PBEsol predicts that Mn3GeC (I4/mcm) (remark: doubtful) has a mean density of states in a window of roughly ±0.4 eV centred on EF of 0.657 states/eV per atom, a spin polarization near the Fermi level of -0.90 % and a highest spin magnetic moment among all atomic sites of 1.711 μB.
PBEsol gives LaAg2Al2 (P4/nmm) a mean density of states in a window of roughly ±0.4 eV centred on EF of 0.625 states/eV per atom.
PBEsol gives a substitutional Ti dopant (Ti_Co) in alpha-cobalt (P63/mmc, No. 194) (1-in-36 replacement) (remark: doubtful) a mean density of states in a window of roughly ±0.4 eV centred on EF of 1.003 states/eV per atom, a spin polarization near the Fermi level of -44.31 %, a net spin magnetization integrated over the cell of 52.9 μB and a highest spin magnetic moment among all atomic sites of 1.668 μB.
vdW-DF2 predicts that a neutral vacancy on the Ag sublattice (V_Ag) (site 3 of 3) in Pt3Ag5 (R-3m, No. 166) (calculated in a cell of 32 atoms) has a mean density of states in a window of roughly ±0.4 eV centred on EF of 0.421 states/eV per atom.
HSE06 predicts that Mn2Rh3Ge (Cmmm, No. 65) has a mean density of states in a window of roughly ±0.4 eV centred on EF of 0.158 states/eV per atom, a spin polarization near the Fermi level of 14.44 % and a highest spin magnetic moment among all atomic sites of 4.235 μB.
PBEsol predicts that a neutral Ir vacancy in BaIr2BP (I4mm) (25-atom cell) has a mean density of states in a window of roughly ±0.4 eV centred on EF of 0.365 states/eV per atom.
r2SCAN+SOC predicts that MgRh4Zn2In (P4/mmm) has a mean density of states in a window of roughly ±0.4 eV centred on EF of 0.492 states/eV per atom.
r2SCAN+rVV10+SOC predicts that a neutral vacancy on the W sublattice (V_W) in NbO-type tungsten mononitride (calculated in a cell of 48 atoms) has a mean density of states in a window of roughly ±0.4 eV centred on EF of 0.255 states/eV per atom.